According to r2SCAN, the (101̄0) surface plane of InTi₆Sb₂ in P6̄2m (18.8 Å film) has a work function of 3.94 eV.
At the r2SCAN level, the (1 1 0) surface plane of Ga₄PtY in Cmcm (4.1 Å film) shows a work function of 4.00 eV.
According to r2SCAN, the (100) surface of Ca3Ag2Zn in Cmmm (10.2 Å film) has a work function of 2.77 eV.
At the r2SCAN+D3(BJ)-ATM level, the (010) surface of Rb4Hg2O in C2/m (6.3 Å film) shows a work function of 2.03 eV.
At the r2SCAN level, an arsenic dopant on a selenium site in a sheet of ScSbSeTe₂ (1 in 4) (remark: doubtful) shows a work function of 5.37 eV.
According to r2SCAN, a slab model of the (100) surface of Ga₂Nb₂Ti (about 14 Å thick (on the ordered crystal's own axes), with Al for the outermost Ga) (remark: doubtful) has a work function of 3.99 eV.
According to LDA, the (101̄0) surface plane of In₂Pd₄Ti₃ in P3̄m1 (7.7 Å film) has a work function of 4.54 eV.
According to r2SCAN, the (0 1 0) surface plane of SnAgNi₂ in Ama2 (9.6 Å film) has a work function of 4.55 eV.
According to HLE17, the (1 0 0) surface plane of Au₆RuHf₂ in C2/m (12.0 Å film) has a work function of 4.94 eV.
At the HSE06 level, the (0 0 1) surface plane of Al₆NbTi₅ in Immm (11.9 Å film) shows a work function of 4.07 eV.
At the HLE17 level, the (1 1 0) surface plane of MoPAs in C2/m (8.9 Å film) shows a work function of 5.66 eV.
At the r2SCAN level, the (1 0 0) surface plane of SnCuAg₂Se₄ in I4̄2m (14.2 Å film) shows a work function of 5.15 eV.
According to HSE06, the (0001) surface plane of Ni3Sn-type AlLa₃ in P6₃/mmc (8.1 Å film) has a work function of 3.22 eV.
At the HSE06 level, the (101̄0) surface plane of Cu₄ZrMg₃ in R3̄m (5.1 Å film) (remark: doubtful: the cells may differ in a second way, such as a distortion that only some of them made, so their differences needn't come from the stated change) shows a work function of 3.52 eV.
According to r2SCAN, the (11-20) surface of SrMgAg2Zn2 in P-3m1 (9.0 Å film) has a work function of 3.62 eV.
At the BEEF-vdW level, a bismuth dopant on a germanium site in a sheet of TaGeTe₄ (1 in 6) (remark: doubtful: the cells may differ in a second way, such as a distortion that only some of them made, so their differences needn't come from the stated change) shows a work function of 4.78 eV.
At the PBEsol level, the (112̄0) surface plane of GaNiTa in P6̄m2 (4.1 Å film) shows a work function of 4.57 eV.
At the EV93 level, the (101̄0) surface plane of Al₃CoSc₂ in P6₃/mmc (4.5 Å film) shows a work function of 3.22 eV.
According to HSE06, a tin dopant on a gallium site in a sheet of GaNi₃Te₂ (11.1% Sn) has a work function of 4.49 eV.
According to PBEsol, a neutral vacancy on the astatine sublattice in a sheet of CdAt₂ (36-atom cell) (remark: doubtful) has a work function of 3.72 eV.
At the HSE12s level, the (10-10) surface of SrLa2 in P-3m1 (13.1 Å film) shows a work function of 2.73 eV.
According to r2SCAN, a slab model of the (101̄0) surface of AlPdGd (about 12 Å thick, with Y for the outermost Gd) has a work function of 2.97 eV.
According to PBEsol, the (100) surface of HfPd2Si2 in I4/mmm (7.8 Å film) has a work function of 4.74 eV.
At the PBEsol level, the (1 0 0) surface plane of AgTaZr in P4/nmm (6.8 Å film) shows a work function of 3.79 eV.
At the PBEsol level, the (1 0 0) surface plane of PdYBC in P4/nmm (7.4 Å film) shows a work function of 3.53 eV.
According to mBEEF, the (101̄0) surface plane of GaAgSc in P6̄2m (19.2 Å film) has a work function of 3.94 eV.
According to PBEsol, the (0 1 0) surface plane of TiZr₃Hf₄ in Pmn2₁ (12.6 Å film) has a work function of 3.21 eV.
According to r2SCAN, the (1 0 0) surface plane of WTa₅C₆ in C2/m (14.1 Å film) has a work function of 4.08 eV.
According to PBEsol, the (0 0 1) surface plane of WNb in P4/nmm (19.4 Å film) has a work function of 3.96 eV.
At the r2SCAN+SOC level, the (101̄0) surface plane of BiInAu in P6₃mc (7.8 Å film) shows a work function of 4.09 eV.
According to PBEsol, the (0 1 0) surface plane of NiHf₂GeSi in C2/m (3.9 Å film) has a work function of 4.45 eV.
According to r2SCAN, the (1 0 0) surface plane of Ge₂Si₂C in Imm2 (5.4 Å film) (remark: doubtful: the cells may differ in a second way, such as a distortion that only some of them made, so their differences needn't come from the stated change) has a work function of 4.79 eV.